r2SCAN+rVV10, for the best-conducting or the mean polarisation gives Ba2SnSbO6 in P4/mmm, tetragonal an interband onset energy (interband ε₂ = 1, best-conducting or average polarisation) of 0.86 eV and a lowest plasmon energy ħω_p (highest-conductivity or averaged polarization) of 0.71 eV.